Calculated properties

compound & symmetry & system & method & remark & result \\
\hline
tetragonal RuRh2Si4 & #88 & - & r2SCAN & - & E_form -0.70 eV atom⁻¹ \\
La2Au3In5 & Cmc21 & - & r2SCAN, harmonic & - & one-dimensional root-mean-square displacement of gold at 298 K from r2SCAN 0.108 Å \\
trigonal Zn3GaO3N & #156 & (11-20) face & r2SCAN & - & ionisation energy 5.85 eV \\
orthorhombic aluminium antimonate & #65 & temperature: 300 & r2SCAN & - & lattice thermal conductivity along the most conductive direction at room temperature (BTE, r2SCAN) 58.41 W/mK; isotope-pure κph at room temperature, averaged over directions (BTE, r2SCAN) 44.38 W/mK; four-phonon (4ph) share of scattering among the phonons responsible for heat transport at room temperature from the Peierls–Boltzmann equation in r2SCAN 2.6 %; phonon mean free path at 50% cumulative lattice thermal conductivity at room temperature (BTE, r2SCAN) 72.3 nm; BTE-calculated LTC along the a axis at room temperature using r2SCAN 27.69 W/mK; lattice thermal conductivity along the b axis at room temperature (BTE, r2SCAN) 45.62 W/mK \\
hexagonal CaLaAs2 & #194 & - & r2SCAN & - & shear modulus 33 GPa; Young modulus 83 GPa \\
δ′-LiAl3 & #221 & - & r2SCAN & - & atomic volume 16.0 Å³ per atom \\
ZnBe2N2 & Cmc21 & - & HSE06 & - & calculated energy band gap 3.21 eV \\
rhombohedral RbKAs & #166 & (10-11) face & r2SCAN & - & surface formation energy 0.24 J m⁻² \\
trigonal LiMnAlF6 & #150 & (11-20) face & r2SCAN+U & may be polar & surface formation energy 0.95 J m⁻² \\
tetragonal Y4InAlSi4 & #83 & gap: HSE06, wavelength: 365, period: 100, width: 30, height: 150 & Meep, on r2SCAN & - & extinction ratio of the wire-grid polariser at a wavelength of 365 nm 33.3 dB; pass-axis transmittance of the wire grid at 365 nm 67 % \\
orthorhombic calcium metavanadate & #31 & start: r²SCAN, carriers: electrons & G₀W₀@r2SCAN & or more & G0W0 electron effective mass along the heaviest direction 50 m_0 \\
trigonal Ti2VN3 & #164 & double counting: following, bands: r2scan, kelvin: 600, wavelength: 633 & r2SCAN+DMFT at 600 K with no U on the anions, paramagnetic, from the conductivity under 0.5 eV & - & plasma energy from the DMFT conductivity integrated up to 0.5 eV 4.96 eV \\